DFT results

Task: estimate the rev-vdW-DF2 result for Hf5Zr3C8 (P3m1, trigonal).
Answer: N(E) within ~0.4 eV of E_F 0.183 states/eV per atom